When the titanium tantalum carbide TiTaC in I4<sub>1</sub>md is calculated with r2SCAN, the bulk modulus is 205 GPa.
When the scandium titanium silicide Sc<sub>2</sub>Ti<sub>3</sub>Si<sub>4</sub> in Pnma is calculated with r2SCAN, the theoretical density is 3.88 g/cm3, the E<sub>compound</sub> − E<sub>competing</sub> phases is 8 meV per atom, the atomisation energy per atom is 5.39 eV/atom and the N(E<sub>F</sub>) is 0.75 per eV per atom.
We ran r2SCAN on CuBS2 in P41212 and found that its E<sub>f</sub> is -0.34 eV/atom.
When the tungsten molybdenum sulfide W<sub>17</sub>Mo<sub>3</sub>S<sub>38</sub> in Imm2 is calculated with r2SCAN+rVV10, the net magnetic moment μ is 0.00 μ_B/atom.
We ran r2SCAN on copper(I) perrhenate in Fd-3m and found that its net magnetic moment μ is 0.00 μ_B/atom.
When the hafnium rhenium nitride Hf<sub>3</sub>Re<sub>2</sub>N in P4<sub>1</sub>32 is calculated with r2SCAN, the volume is 15.9 Å^3/atom.
We ran r2SCAN+rVV10 on Sr<sub>2</sub>ScGaSiO<sub>3</sub> in P4/nmm and found that its E<sub>f</sub> is -2.48 eV/atom.
When Lu2Mo3O12 in Pbcn is calculated with r2SCAN, the net magnetic moment μ is 0.00 μ_B/atom.